crystal  case  theory  remark  energy (enthalpy) referenced to the AbbA BccB stacking [meV per unit cell]  vdW gap d_vdW (atomic plane to atomic plane) [Å]  Δφ (electrostatic potential in vacuum, above minus below) [mV]
parallel bilayer of GaSe with its upper layer shifted 5/12 of the cell's long diagonal from AbbA AbbA stacking  under a vertical pressure of 8 GPa, sites lettered from the bottom, anions in capitals, AbbA BccB is at 1/3  r²SCAN+rVV10  not checked against measurements  41.82  2.682  -40.8